Computed values

Calculations on the (0 1 0) surface plane of η-AuSn4 [Ccce] with DFT-r2SCAN yield a surface energy of 0.42 J/m².
With DFT-HSE06, we obtain for GaPO4 [P2/c] (carriers: electrons) a minimum eigenvalue of the electron effective mass tensor at the HSE06 level of 0.50 m_0, a HSE06 conduction-band effective mass in the heavy-mass direction of 0.52 m_0, an assured conduction-band density of states effective mass at the HSE06 level of 0.51 m_0, a N_v*K* (electrons, HSE06) of 1, an assured electron complexity factor (HSE06) of 1 and a smallest HSE06-calculated vertical energy difference between the electron band and the next band near the CB edge of 1.27 eV.
Calculations on the (1 1 1) surface plane of AgCuSiSe3 [Cc] with DFT-r2SCAN yield a surface energy of 0.33 J/m².
Calculations on HgOsO4 [Cmmm] with DFT-r2SCAN yield an atomic volume of 13.5 A^3/atom.
Calculations on Fe3Al2CO2 [P-3m1] with DFT-r2SCAN yield a ρ of 5.22 g/cc, an energy relative to competing phases of 511 meV per atom, a cohesive energy of 5.24 eV atom⁻¹ and a DOS(E_F) of 0.47 per eV per atom.
With DFT-r2SCAN, we obtain for Fe4Al3 [I4/mmm] a shear modulus G of 74 GPa and a Young's modulus E of 190 GPa.
With DFT-r2SCAN, we obtain for the (0001) surface of Al2Si2O7 [P-31m] a surface energy of 1.74 J/m².
With DFT-PBEsol, we obtain for Ta3WN4 [P-6m2] a formation energy from the elements of -1.08 eV atom⁻¹.
With DFT-r2SCAN, we obtain for Mg2WMo5Se8 [P1] a formation energy from the elements of -0.75 eV atom⁻¹.
Calculations on BaRu2O6 [P-31m] with DFT-r2SCAN yield an atomic volume of 14.9 A^3/atom.
With DFT-r2SCAN, we obtain for the (10-12) surface plane of Zr4MoC4N [P63/mmc] a surface energy of 2.64 J/m².
Calculations on the (1 0 0) surface plane of silver indium diphosphate [P21/c] with DFT-r2SCAN yield a surface energy of 0.53 J/m².
With DFT-HSE06, we obtain for Al2WO6 [P42/mnm] a calculated E_g of 3.05 eV.
With DFT-r2SCAN, we obtain for Cs2InCr2HfSe8 [C2/m] a formation energy from the elements of -1.10 eV atom⁻¹.
With DFT-PBEsol, we obtain for TbCu2Al [Fm-3m] a bulk modulus B of 105 GPa.
With DFT-r2SCAN, we obtain for the (0 1 0) surface plane of Sc17Ti4Ta4C21 [P-1] a work function of 3.80 eV.